DFT results

When interstitial O near the interface of SiO$_{2}$ on the polar faces of 4H-SiC (5.0 Å into the amorphous SiO2 from interface 2, the C face, (000-1), of 4H-SiC against SiO2, bonded to 2 Si at charge 0, bonded to 2 Si at charge -2) is calculated with TASK (remark: one site in one model; shallow levels aren't counted; includes a wider rearrangement of the stack; the defect moves or rebonds away from this site; its depth differs with its charge), the q(E$_{F}$ = E$_{VBM}$), 4H-SiC is 0.00 e and the q at E$_{F}$ = E$_{CBM}$ (4H-SiC) is -2 e.